When Ca on Ag's site in Ag [Fm-3m] is calculated with RPBE on r2SCAN geometries (remark: not checked against measurements), the E_sol(Ca) vs. bulk Ca is -0.54 eV. When interstitial Mg in Ta2C [P-3m1] is calculated with RPBE on r2SCAN geometries (remark: not checked against measurements), the E_sol(Mg) vs. bulk Mg is 7.03 eV. When Ru on Al's site in ScAl [Pm-3m] (rich limits set by the pure elements or spontaneous vacancies, ignoring other compounds) is calculated with r2SCAN meta-GGA (remark: not checked against measurements), the Ru impurity formation energy in the Sc-rich limit, referenced to bulk Ru is -1.76 eV and the Ru impurity formation energy in the Al-rich limit, referenced to bulk Ru is -0.77 eV. When Ag incorporated on the Zr sublattice (AgZr) in ZrB₂ [P6/mmm] is calculated with PBEsol on r2SCAN geometries (remark: not checked against measurements; may not be converged with the cell's size), the solution energy of Ag relative to bulk Ag and bulk Zr is 5.94 eV. When a substitutional K dopant (KRh) in Rh [Fm3̄m] is calculated with PBEsol on r2SCAN geometries (remark: not checked against measurements), the E_sol(K) vs. bulk K is 4.68 eV. When Cu incorporated on the Si sublattice (CuSi) in Ni₂Si [Pnma] is calculated with optB86b-vdW on r2SCAN geometries (remark: not checked against measurements), the solution energy of Cu relative to bulk Cu and bulk Si is 1.30 eV. We ran r2SCAN meta-GGA on an In atom dissolved interstitially in amorphous Y₂O₃ (charge state +1, E_F at midgap, averaged over the lowest-energy site of each cell) (remark: not checked against measurements; a learned potential made the glass; the glass settled further in some cells) and found that its incorporation energy with respect to bulk In is 0.38 eV and its solution energy referenced to the isolated In atom is -2.02 eV. When an extra Sc atom in hydrogenated amorphous silicon nitride (SiN:H) with 20% H (charge +1, Fermi level at mid-gap, mean over cells' lowest sites) is calculated with r2SCAN meta-GGA (remark: not checked against measurements; the glass is a bond-switching model; the guest binds to a flaw of the glass in some cells), the incorporation energy with respect to bulk Sc is -1.83 eV and the solution energy referenced to the isolated Sc atom is -5.84 eV. When Ag on Ir's site in IrSi [Pnma] (rich limits set by the pure elements or spontaneous vacancies, ignoring other compounds) is calculated with RPBE on r2SCAN geometries (remark: not checked against measurements), the Ag impurity formation energy in the Ir-rich limit, referenced to bulk Ag is 1.44 eV and the Ag impurity formation energy in the Si-rich limit, referenced to bulk Ag is 0.12 eV. When one He atom in Y₂Si₂O₇ glass (most favorable site in one cell, center to nearest glass atom 2.51 Å before insertion, shortest contact after insertion 2.54 Å for He–O) is calculated with r2SCAN+rVV10 (remark: not checked against measurements; a learned potential made the glass), the energy of solution from the gas phase (negative if energetically favourable) is 0.03 eV and the E_sol(with ZPE) − E_sol(without ZPE) is 0.05 eV. We ran optB86b-vdW on r2SCAN geometries on the In interstitial (Inᵢ) in TiB₂ [P6/mmm] (remark: not checked against measurements; may not be converged with the cell's size; it pushes an atom of B off its site) and found that its E_sol(In) vs. bulk In is 13.34 eV. When interstitial Mn in Mo2C [Pbcn] is calculated with RPBE on r2SCAN geometries (remark: not checked against measurements), the E_sol(Mn) vs. bulk Mn is 3.82 eV.